transition-state theory on r2SCAN+rVV10 gives the reaction H2 → H* + H* on native oxide of Co metal (wurtzite CoO(0001) model, 5.7 bridging OH groups per nm²) (cell footprint 1.40 nm², gas pressure set to 10 Pa) (remark: this method missed its lab check on barriers; the product can fall back, so it assumes a further step that takes 1 s; with estimated vibrations) a log10 of the net rate per site in s⁻¹, ignoring competing reactions (150 °C) of -9.2, a log10 of the net rate per site in s⁻¹, ignoring competing reactions (250 °C) of -9.4, a log10 of the net rate per site in s⁻¹, ignoring competing reactions (350 °C) of -9.5 and a log10 of the net rate per site in s⁻¹, ignoring competing reactions (450 °C) of -9.6.

ωB97M-V//ωB97X-D3(BJ) predicts that loss of F⁻ from gaseous WF6⁻ to give WF5 (remark: not checked against measurements) has a dissociation energy at 0 K of 4.78 eV.

DFT (r2SCAN) predicts that Al on C's site at the single Shockley stacking fault (4,2) on (0001) in SiC [P63mc] (6H polytype, Zhdanov numbers counted towards the Si face, charge -1) (remark: not checked against measurements) has a segregation energy (on the site nearest the fault plane, negative if bound, from the side of the polar fault on which the guest's energy is lower) of -0.049 eV.

r2SCAN+rVV10 gives initially bare wurtzite ZnO(10-10) after O → 2 F substitution of 0.7 O per nm² (1.34 nm² slab cell) a shift of the vacuum level from the unmodified surface (against the potential deep in the slab) of 0.23 eV.

r2SCAN+rVV10 gives zirconium-doped rocksalt GaN, dopant site fraction 12.5%, compensating cation-vacancy site fraction 4.17% (relaxed lattice parameters and positions (zero stress), one Ga40Zr6N48 SQS, no configurational averaging) a mean Bader charge of Zr of 2.40 e, a mean Bader charge of Ga of 1.73 e and a mean Bader charge of N of -1.74 e.

optB88-vdW//rev-vdW-DF2 predicts that the reaction MoCl* + H* → Mo* + HCl* on Mo(321) (remark: this method puts whole depositions too far uphill) has a reaction energy (each species adsorbed separately) of 2.72 eV.

BEEF-vdW on rescaled rev-vdW-DF2 geometries gives subsurface interstitial O under the Al/Sc-terminated Al3Sc(111) surface (the most weakly bound atom of an adsorbed layer of 10.3 O atoms/nm² (9 per cell), with the others left on the surface, most stable site 2.15 to 4.3 Å deep) (remark: the same calculation in rev-vdW-DF2 missed its lab check on pure metals; the layer reconstructs the surface, and other reconstructions may be lower) an energy relative to O on the surface of 1.39 eV.

HSE06 on r2SCAN geometries predicts that InGaZnO4:Ta (R3m, 11.1% substitution on the In site, [Ta] = 1.4×10²¹ cm⁻³) (periodically doped crystal, Ga and Zn segregated by layer, neutral dopants, cell held at the pristine r2SCAN size and shape, no spin-orbit interaction) (remark: this method missed its lab check; the mass is rough, as the band is strongly mixed) has an optical effective mass of the electrons of 0.899 m_e and a unscreened plasma energy of 2.04 eV.

PBE0-D3(BJ)//ωB97X-D3(BJ) gives the AlI⁺ + I + 2e⁻ channel in electron ionization of gaseous AlI2 (remark: not checked against measurements) a thermochemical threshold energy at 0 K of 10.47 eV.

transition-state theory on HSE06-D3(BJ)//r2SCAN+rVV10 gives the reaction benzaldehyde → C7H6O* (in which the surface's O-Si bond parts) on amorphous SiO2 with 4.1 OH per nm² (1.45 nm² cell, gas at 10 Pa) (remark: r2SCAN+rVV10 missed its lab check on sticking probabilities; one patch of a glass that a learned potential made; the slab has a lower form) a log10 of the net rate per site in s⁻¹, ignoring competing reactions (150 °C) of -13.6, a log10 of the net rate per site in s⁻¹, ignoring competing reactions (250 °C) of -10.1, a log10 of the net rate per site in s⁻¹, ignoring competing reactions (350 °C) of -8.8 and a log10 of the net rate per site in s⁻¹, ignoring competing reactions (450 °C) of -7.8.

transition-state theory on rev-vdW-DF2//r2SCAN+rVV10 predicts that the reaction Ta(NMe2)5 → C10H29N5Ta* + H* (by C-H scission; Ta(NMe2)5 = pentakis(dimethylamido)tantalum) at a full inhibitor layer of (dimethylamino)trimethylsilane (bound by SiMe3(NMe2) → SiC5H14N* + ½ H2; 1.9 per nm²), less one molecule per cell, on bare Ru(0001) slab (cell footprint 1.57 nm², gas pressure set to 10 Pa) (remark: not checked against measurements; with estimated vibrations) has a Arrhenius activation energy of the reaction from the adsorbed state (250 °C) of 0.59 eV, a log10 of the rate constant of the reaction from the adsorbed state in s⁻¹ (250 °C) of 3.9, a log10 of the reverse rate constant in s⁻¹ (250 °C) of 3.5 and a log10 of the reaction probability per collision (250 °C) of -5.6.

DFT-PBEsol predicts that TiO2:Ga,H (rutile, 2 Ga_Ti + 2 H_i in 8 f.u.) (most stable of the configurations tested, unstressed, P1 space group) (remark: not checked against measurements) has a lowest zone-center optical phonon (26-atom cell, no LO-TO splitting) of 90 cm-1 and a highest zone-center optical phonon (26-atom cell, no LO-TO splitting) of 3162 cm-1.

DFT-PBEsol gives the band of the Si-H stretch of SiH3 bonded to Si (2 modes per cell) at the reacting site after the step Si2H6(g) → Si2H5* + H* (at two bonded surface atoms (bare Ge and bare Ge)) on (110)-oriented silicon with hydrogen surface termination outside the reaction site (1.3 nm² per periodic cell) (remark: the product may have lower forms) a harmonic wavenumber (intensity-weighted mean) of 2134 cm-1.

rev-vdW-DF2 predicts that NH2/Rh(111) has a net Bader charge on the adsorbate of -0.22 e, a work function change on adsorption (one adsorbate per 1.01 nm²) of -0.49 eV and a highest harmonic wavenumber of the adsorbate of 3414 cm-1.

rev-vdW-DF2//r2SCAN+rVV10 gives the reaction [C6H5N]H* + Hf(NMe2)4 → [C6H5N]Hf(NMe2)3* + HNMe2 (Hf(NMe2)4 = tetrakis(dimethylamido)hafnium) at a full inhibitor layer of aniline (bound by aniline + OH* → C6H6N* + H2O; 4.3 per nm²) on amorphous InGaZnO4 surface with an OH density of 6.9 nm⁻² (in-plane cell area 1.16 nm²) (remark: not checked against measurements; one patch of a glass that a learned potential made; the slab has a lower form) a reaction energy (from the separated reactants to the separated products) of 2.22 eV.

DFT (r2SCAN) gives the Si-F pair (Si on Al's site and F off-centre on a vacant Al site) in Al [Fm-3m] (108-site supercell, 3.34 Å apart, on lattice sites 4.88 Å apart, sharing 2 host neighbours, F beside 3 Al) a shortest F-Al distance of 1.94 Å and a displacement of F off the lattice site of 1.58 Å.

ωB97M-V//ωB97X-D3(BJ) predicts that the gas-phase dissociation MnI(CO)⁺ → Mn(CO) + I⁺ (remark: not checked against measurements; includes a large, rough spin-orbit shift; a ligand is only loosely held, with no true bond) has a dissociation energy at 0 K of 5.88 eV.

DFT (r2SCAN) gives the chlorine-on-oxygen substitutional defect in amorphous indium-gallium-zinc oxide (In:Ga:Zn molar ratio of 2:3:1) (on a host O site, original nearest neighbours Ga (1.94 Å), Ga (2.06 Å), In (2.23 Å) and In (2.37 Å)) (remark: a learned potential made the glass; not checked against measurements; one site in one model) a reaction energy of filling the O vacancy (negative if favourable) (from ½Cl2, charge 0 when empty and +1 when filled, Fermi level at the conduction band minimum) of -2.44 eV and a reaction energy of filling the O vacancy (negative if favourable) (from ½Cl2, charge +2 when empty and +1 when filled, Fermi level at the conduction band minimum) of -1.99 eV.

HSE06 ΔSCF on r2SCAN+rVV10 geometries predicts that a surface Al atom (bonded to 3 N, and to N of the adsorbate; 0.1 Å above the adsorbate-free surface's top heavy atom) beside the adsorbed product of the step SiMe3(NMe2) → SiMe3* + NMe2* on pristine AlN(10-10) (coverage 1.08 × 10¹⁴ cm⁻²) (remark: its lab check passed, but had no case like this; its calibration, in a metal, may not carry over; the product may have lower forms) has a core-level Al 2p3/2 binding energy (from the vacuum level of the adsorbate-free surface, calibrated to one measured line) of 77.78 eV.

hybrid DFT (HSE06) gives a Si atom (bonded to 1 O at 1.59 Å and 2 Si at 2.31 to 2.33 Å; 0.0 Å from the defect's centre; 1.0 Å into the Si from the interface) at a Si dangling bond (backed by two Si and one O) (charge +1; 1.0 Å into the Si from the interface) in a stack of SiO2 on Si(001) under 1.5% biaxial tension (remark: one small model of the interface) an intrinsic-atomic-orbital (IAO) charge of Si (ground state) of 0.88 e.

rev-vdW-DF2//r2SCAN+rVV10 predicts that the reaction HfI3* + F* + HI(g) → HfI4* + HF(g) at a top Hf atom (originally bonded to 6 F) on HfF4(100) (1.52 nm² cell) (remark: not checked against measurements) has a reaction energy of the ligand's uptake of 0.92 eV.

r2SCAN on r2SCAN+rVV10 geometries gives a C atom (bonded to H, 2 C and Ru, and to Si of the surface) of intact adsorbed RuCp2 on bare (0001)-oriented β-Si3N4 surface (coverage 0.67 × 10¹⁴ cm⁻²) (remark: the surface is metastable, as it has a lower form; partly dissociated, with a bond stretched by over 18%) a Bader charge of C (ground state) of -0.59 e, a Bader charge of C (with the core hole, counting its charge) of -1.25 e and an adsorbate's gain of Bader electrons with the core hole (which overstates the charge transfer) of 0.37.

HSE06-D3(BJ)//r2SCAN+rVV10 gives the reaction O-H* + GaMe3 → O-GaMe2* + CH4 (first ligand exchange) on hydroxylated (010) surface of β-Ga2O3 with terminal and bridging OH densities of 5.8 and 5.8 nm⁻², respectively (in-plane supercell area 1.37 nm²) (remark: not checked against measurements) an adsorption energy before reaction (negative if bound) of -1.08 eV, a reaction energy (from the separated reactants to the separated products) of -1.98 eV, a reaction energy (from the separated reactants to the adsorbed products, before desorption) of -2.19 eV and a desorption energy of the gaseous product of 0.21 eV.

PBEsol on HSE06 geometries predicts that the point defect As_Hf in monoclinic HfO2 (charge 0, spin 1/2, about C1 symmetry, nucleus: O with 3 Hf at 2.09 to 2.20 Å and 1 As at 2.40 Å, 2.4 Å from the atom with the most spin) (remark: this charge is never the stable one) has an isotropic ¹⁷O hyperfine coupling a of -20.5 MHz, an axial ¹⁷O hyperfine coupling b (A∥ = a + 2b) of -9.11 MHz, a quadrupole coupling eQVzz/h of ¹⁷O of -1.95 MHz and a net spin on the atom (in its Voronoi cell) of 0.064 electrons.

r2SCAN on PBEsol geometries predicts that randomly placed interstitial O atoms in Ti [P63/mmc] (3.1 per 100 lattice sites) has a density of states at the Fermi level of 0.76 states/(eV atom).

PBEsol at r2SCAN's lattice predicts that Al on In's site next to interstitial H in bixbyite In2O3 [Ia-3] (charge +1, C1 symmetry, local vibrational mode: the highest of 4, mainly a stretch of O-H) (remark: rough, as the stretch pulls hard on its neighbours) has a harmonic wavenumber of 3185 cm-1.

r2SCAN-D4/SMD//B3LYP-D4 gives the breaking of the silicon-silicon bond in Si(SiH3)2(OH)-SiH3 (a molecular model of silicon) by the F⁻ ion in water (1 M etchant, 4 more waters treated explicitly, associative channel) (remark: this method missed its lab check) a Gibbs energy barrier at 25 °C (largest rise from the reactants or any minimum reached first) of 68.1 kJ/mol and a log10 of the Eyring rate per bond in s⁻¹ (25 °C, 1 mol/L of etchant) of 0.9.

ωB97M-V//ωB97X-D3(BJ) predicts that the gas-phase dissociation SiF3(StBu)⁻ (in loosely held pieces) → SiF2(StBu)⁻ + F (remark: not checked against measurements) has a dissociation energy at 0 K of 5.47 eV.

r2SCAN+rVV10 predicts that the band of the umbrella of SiH3 bonded to Si (one mode per cell) at the reacting site after the step Si2H6(g) → Si2H5* + H* (at the two atoms of one dimer (bare Si and bare Si)) on clean Si0.25Ge0.75(001)-2×1 (2.5 nm² per periodic cell) (remark: not checked against measurements; this method's intensities are noisy on Si and Ge, and weak ones by twofold or more; the product may have lower forms) has an infrared intensity (per cell, field normal to the surface) of 13 km/mol.

DFT (r2SCAN) predicts that a Ga atom (bonded to 4 O; 3.06 Å from the defect) at interstitial H (charge +1; as a hydroxyl; nearest metals Ga at 2.5 Å, Zn at 2.5 Å, Zn at 2.5 Å, Zn at 2.6 Å and Zn at 2.9 Å) in amorphous oxide with a metal composition of In:Ga:Zn = 1:1:4 (remark: not checked against measurements; a learned potential made the glass; without the cell's charged background, about 0.2 eV higher per unit of positive charge; with the core hole its sign may differ) has an initial-state Ga 1s binding-energy shift (relative to its element's mean in the defect-free film) of 0.26 eV and an initial-state Ga 1s binding-energy shift (relative to the same atom without the defect) of 0.19 eV.

DD-RSH-CAM predicts that F on Se's site in alpha-GeSe [Pnma] has a distance from the F atom to its nearest neighbour, Ge (charge +1) of 1.99 Å, a displacement of the F atom from the lattice site (charge +1) of 0.83 Å, a distance from the F atom to its nearest neighbour, Ge (charge -1) of 1.81 Å and a displacement of the F atom from the lattice site (charge -1) of 1.11 Å.

r2SCAN+rVV10 predicts that rutile TiO2 with 2 Ga for Ti and 1 O vacancy in 8 formula units (lowest arrangement found, (110) film clamped to the lattice of IrO2, space group P1) (remark: not checked against measurements; for one orientation of the dopants) has a mean bond length of Ga of 1.939 Å, a shortest bond of Ga of 1.873 Å, an effective coordination number of Ga of 4.9, a largest displacement of Ga from its ideal site of 0.37 Å, a mean bond length of Ti of 1.944 Å and a shortest bond of Ti of 1.772 Å.